DFT results

| Formula | Case | Method | Remark | Result |
|---|---|---|---|---|
| tetragonal Ta2Ni(110)/tetragonal TeO2(101) contact | - | r2SCAN+rVV10 with HSE06 band edges | this method failed a lab check: a barrier's change between two metals on one substrate | electron barrier height 0.80 eV; hole barrier height 3.32 eV |
| CuNi gate electrode on a-ZrO2 | - | r2SCAN with HSE06 band edges | a learned potential made the glass; doubtful | hole barrier height 3.621 eV |
| SnS2 on PtSSe | - | r2SCAN+rVV10 | - | binding energy between the layers 13.33 meV/Å²; d_int 3.485 angstrom; interface dipole Δ -0.036 eV |
| Pnma GeSe(001) on P-3m1 CaMg2As2(0001) | - | r2SCAN+rVV10 | - | ideal work of separation (W_sep) 0.52 J/m^2; shortest interfacial contact distance 2.56 angstrom; interface dipole Δ 0.93 eV |
| P21/c Ba3As14(010) on I-42d AgAlSe2(110) | - | r2SCAN+rVV10 | - | ideal work of separation (W_sep) 0.51 J/m^2; shortest interfacial contact distance 2.52 angstrom; interface dipole Δ -0.58 eV |
| trigonal Ca(OH)2(0001)/rutile IrO2(100) stack | - | r2SCAN+rVV10 | this method missed its lab check | bulk-crystal DC dielectric constant of the film material in the thickness direction 4.34; electronic contribution to the film material's bulk dielectric constant along the normal 2.49 |
| Sr-ended SrMoO3(001)/Pd(111) interface | - | r2SCAN+rVV10 | - | separation work 1.76 J/m^2; W_adh (upper limit 2 × metal surface energy) 1.76 J/m^2; contact angle (CA) 94 °; metal–substrate distance 2.75 angstrom |
| hexagonal FeSn(0001)/cubic InSb(111)A stack | - | r2SCAN+rVV10 | - | shortest interfacial contact distance 2.65 angstrom; interface dipole Δ 0.83 eV |
| HfSe3/CdI2 heterobilayer | - | r2SCAN+rVV10 with HSE06 band edges | this method failed a lab check: barrier for holes | valence-band offset (CdI2 minus HfSe3) -0.974 eV |
| ZrS3/GeH heterobilayer | - | r2SCAN+rVV10 | unreliable, as it has next to no gap | binding energy between the layers 9.79 meV/Å²; d_int 2.593 angstrom; interface dipole Δ 0.005 eV |
| P21 HfZrO4(001) [ferroelectric hafnia (100)] on Fm-3m KF(100) | - | r2SCAN+rVV10 with HSE06 band edges | - | valence-band offset (HfZrO4 minus KF) 1.57 eV; conduction-band offset (HfZrO4 minus KF) -1.11 eV |
| C substituting for Si at the Ti5Si3(0001)/Si(111) interface | 1.95×10¹⁴ atoms/cm² | DFT-HSE06 | another sort of site lies lower; the contact is strongly strained; a lone dopant may differ; an idealized interface; the same calculation in r2SCAN failed its lab check | energy on the substitutional site in the interior of Si relative to the main interface site 2.69 eV; energy at the substitutional site in the third Si atomic layer relative to the main interface site 2.45 eV; substitutional impurity energy on the silicon site in the second atomic plane of Ti5Si3, referenced to the principal interface site 0.00 eV; E(interstitial at interface) − E(main interface site) -0.96 eV; E(Si site, bulk Ti5Si3) − E(main interface site) 3.63 eV |
| Pm-3m LaCd(110) on I4mm Pb2ZrTiO6(110) [perovskite (100)] | - | r2SCAN+rVV10 | this method failed a lab check: work of separation | ideal work of separation (W_sep) 1.98 J/m^2 |
| crystalline Hf3Nb gate electrode on a-Al2O3, with 7 interfacial O atoms per nm² | - | r2SCAN with HSE06 band edges | a learned potential made the glass; doubtful | hole barrier height 4.805 eV |
| Hf3Si2 contact on InAs(001) | - | DFT-r2SCAN | - | interfacial energy 0.02 J/m^2 |
| PtCoO2 contact on GaN(0001) | - | DFT-r2SCAN | - | interfacial energy -0.99 J/m^2 |
| cubic LaMg2(110)/eulytite-type Bi4Ge3O12(110) contact | - | r2SCAN+rVV10 with HSE06 band edges | this method failed a lab check: a barrier's change between two metals on one substrate | hole barrier height 3.58 eV |
| PtTeSe/GaGeTe heterobilayer | - | r2SCAN+rVV10 | - | binding energy between the layers 14.26 meV/Å²; d_int 3.578 angstrom; interface dipole Δ 0.285 eV |
| NiAs on 4H-SiC(0001) | - | r2SCAN with HSE06 band edges | this method failed its lab check | electron barrier height 1.08 eV; hole barrier height 2.06 eV |
| junction between YGa0.25Lu0.75O3 and LaAl0.75Lu0.25O3, (001) orientation, at the in-plane lattice constant of YGa0.25Lu0.75O3 | - | a dielectric-dependent hybrid + spin-orbit coupling | - | valence-band offset (YGa0.25Lu0.75O3 minus LaAl0.75Lu0.25O3) 0.151 eV; calculated band gap of YGa0.25Lu0.75O3 5.910 eV; calculated band gap of LaAl0.75Lu0.25O3 6.086 eV |
| junction between Al0.125Ga0.875As0.75P0.25 and GaAs, (001) orientation, at the in-plane lattice constant of GaAs | - | HSE06 + spin-orbit coupling | - | conduction-band offset (GaAs minus Al0.125Ga0.875As0.75P0.25) -0.201 eV; valence-band offset (Al0.125Ga0.875As0.75P0.25 minus GaAs) -0.147 eV; calculated band gap of Al0.125Ga0.875As0.75P0.25 1.652 eV; calculated band gap of GaAs 1.304 eV |
| cubic RhSi(110)/tetragonal BaSrTi2O6(100) [perovskite (110)] stack | - | r2SCAN+rVV10 | this method failed a lab check: work of separation | ideal work of separation (W_sep) 1.43 J/m^2 |
| cubic ScAl3(100)/cubic YNiBi(100) stack | - | r2SCAN+rVV10 | - | shortest interfacial contact distance 2.38 angstrom; interface dipole Δ 0.77 eV |
| Cu_i at the SiO2/Si(001) interface (abrupt interface model) | 0.84×10¹⁴ atoms/cm² | DFT-r2SCAN | a nearly equal site gives another shift; an idealized interface; this method failed its lab check | solute segregation energy ΔE_seg referenced to a bulk-like site in Si 0.09 eV |
| D03 Fe3Si(100)/hexagonal Zr(0001) stack | - | r2SCAN+rVV10 | - | ideal work of separation (W_sep) 4.34 J/m^2; shortest interfacial contact distance 2.60 angstrom; contact potential difference Φ(Fe3Si) − Φ(Zr) 0.01 eV |
| WC-type ZrTe(11-20)/hexagonal BN(0001) contact | - | r2SCAN+rVV10 with HSE06 band edges | this method failed a lab check: a barrier's change between two metals on one substrate | electron barrier height 2.35 eV; hole barrier height 3.17 eV |
| Pm-3m K3OI(110) on Pnnm OsP2(010) | - | r2SCAN+rVV10 with HSE06 band edges | - | valence-band offset (K3OI minus OsP2) 0.89 eV; conduction-band offset (K3OI minus OsP2) 1.87 eV |
| α2-Ti3Al(0001)/trigonal CaI2(0001) stack | - | r2SCAN+rVV10 | - | shortest interfacial contact distance 2.84 angstrom; interface dipole Δ 0.46 eV |
| β-ZrMo2O8(001)/monoclinic SrNb2O6(010) stack | - | r2SCAN+rVV10 | - | ideal work of separation (W_sep) 0.83 J/m^2; shortest interfacial contact distance 1.95 angstrom; interface dipole Δ 0.74 eV |
| C2/m Ni3Sn4(20-1) on R-3m HgIn(10-14) | - | r2SCAN+rVV10 | - | ideal work of separation (W_sep) 1.77 J/m^2; shortest interfacial contact distance 2.53 angstrom; contact potential difference Φ(Ni3Sn4) − Φ(HgIn) 0.22 eV |
| a-Hf0.8Si0.2O1.22N0.52/GaN interface | - | dielectric-dependent PBE0 | a learned potential made the glass | calculated Eg of the dielectric 4.737 eV |
| P63/mmc Sc2O2S(0001) on R-3m RbLuO2(0001) | - | r2SCAN+rVV10 with HSE06 band edges | - | valence-band offset (Sc2O2S minus RbLuO2) -2.36 eV; conduction-band offset (Sc2O2S minus RbLuO2) -4.28 eV |